Calculated properties

Calculations on ClF2NaSn in No. 11 with r2SCAN meta-GGA (remark: doubtful: it includes the strain energy of another functional's geometry) yield a formation enthalpy of -2.3 eV atom⁻¹.

Calculations on Ba5Ga2Bi5 in C2/m with DFT-LDA (remark: doubtful: it includes the strain energy of another functional's geometry) yield a formation enthalpy of -0.8 eV atom⁻¹.

Calculations on NbTi in No. 221 with OFR2 (remark: doubtful: it includes the strain energy of another functional's geometry) yield a formation enthalpy of 0.1 eV atom⁻¹.

Calculations on Ba3BrFN2Sr in No. 6 with r2SCAN meta-GGA yield a formation enthalpy of -1.8 eV atom⁻¹.

Calculations on Ti2Sn3SSe9 in Cm with PET-OMAD-S (machine-learned potential) (remark: doubtful: it includes the strain energy of another functional's geometry) yield a formation enthalpy of -0.6 eV atom⁻¹.

With r2SCAN meta-GGA, we obtain for ordered AgAl0.75In0.25Se2 in No. 5 a formation enthalpy of -0.7 eV atom⁻¹.

Calculations on C2S2Sc3Y in No. 156 with DFT (PBEsol) yield a formation enthalpy of -1.4 eV atom⁻¹.

With r²SCAN+D3(BJ)-ATM, we obtain for Ag2AuF6Ga in No. 12 (remark: doubtful: it includes the strain energy of another functional's geometry) a formation enthalpy of -1.8 eV atom⁻¹.

With DFT (PBEsol), we obtain for AuCu2PdSn2 in No. 74 a formation enthalpy of -0.2 eV atom⁻¹.

With SevenNet-l3i5 (machine-learned potential), we obtain for TaNbCo2P2 in Pmn21 a formation enthalpy of -0.9 eV atom⁻¹.

With RPA@r²SCAN, we obtain for AlHf4Zr in No. 174 a formation enthalpy of -0.1 eV atom⁻¹.

With DFT (PBEsol), we obtain for Co2CuAl2 in I4/mmm a formation enthalpy of -0.3 eV atom⁻¹.

With r²SCAN+SOC, we obtain for AuBiMg2Pd4 in No. 166 (remark: doubtful: it includes the strain energy of another functional's geometry) a formation enthalpy of -0.4 eV atom⁻¹.

Calculations on β-NaFeO2-type GeN2Zn with vdW-DF-C09 (remark: doubtful: it includes the strain energy of another functional's geometry) yield a formation enthalpy of -0.5 eV atom⁻¹.

With rev-vdW-DF2, we obtain for ordered TaGaOBr0.5Cl3.5 in No. 1 a formation enthalpy of -1.6 eV atom⁻¹.

With r2SCAN meta-GGA, we obtain for Al3Ni2Pd in No. 123 a formation enthalpy of -0.7 eV atom⁻¹.

With PET-MAD-S 1.6 (machine-learned potential), we obtain for Bi3S18SbSi6 in No. 143 a formation enthalpy of -0.5 eV atom⁻¹.

With DFT (PBEsol), we obtain for CrSi2 in No. 70 a formation enthalpy of -0.4 eV atom⁻¹. Experiment gives CrSi2 (P6222) a formation enthalpy of -83.7 kJ/mol (298 K, Knudsen effusion mass spectrometry).

With DFT (PBEsol), we obtain for Ga2Pd2ScY in No. 164 a formation enthalpy of -0.9 eV atom⁻¹.

With DFT-LDA, we obtain for ZrTa4Nb3N8 in P3m1 a formation enthalpy of -1.6 eV atom⁻¹.

With PET-OMat-S (machine-learned potential), we obtain for ErCu2Si2 in I4/mmm a formation enthalpy of -0.6 eV atom⁻¹.

With SevenNet-0 (machine-learned potential), we obtain for Ca3InO in Pm-3m a formation enthalpy of -1.5 eV atom⁻¹.

Calculations on Au18HfMn2Ta3 in No. 107 with PET-OMat-S (machine-learned potential) yield a formation enthalpy of 0.1 eV atom⁻¹.

With LAK, we obtain for Al8MoPt4TaTi2 in No. 42 (remark: doubtful: it includes the strain energy of another functional's geometry) a formation enthalpy of -0.5 eV atom⁻¹.

Calculations on BaGe2La in No. 63 with MS-B86bl (remark: doubtful: it includes the strain energy of another functional's geometry) yield a formation enthalpy of -0.7 eV atom⁻¹.

With r²SCAN+D3(BJ), we obtain for a 2D form of AlInS2Se in No. 36 (1-layer) a formation enthalpy of -1.0 eV atom⁻¹.

Calculations on Ba4Sr2N3H3 in C2/m with r2SCAN meta-GGA yield a formation enthalpy of -0.7 eV atom⁻¹.

With DFT (PBEsol), we obtain for Cs2Rb2K4Pd3PtTe8 in P1 a formation enthalpy of -0.8 eV atom⁻¹.

Calculations on Au6Ce2Ge6Sr in No. 69 with SevenNet-l3i5 (machine-learned potential) yield a formation enthalpy of -0.5 eV atom⁻¹.

Calculations on monoclinic O3W in No. 14 with r2SCAN meta-GGA (remark: doubtful: it includes the strain energy of another functional's geometry) yield a formation enthalpy of -2.3 eV atom⁻¹. Measurements on it find a formation enthalpy of -195.7 kcal/mol (298 K).

Calculations on BiS2Sb5Se4Te3 in No. 1 with PET-OMat-S+D3(BJ) (machine-learned potential) yield a formation enthalpy of -0.2 eV atom⁻¹.

With r²SCAN+SOC, we obtain for Ga2Pd6Sc in No. 12 (remark: doubtful: it includes the strain energy of another functional's geometry) a formation enthalpy of -0.7 eV atom⁻¹.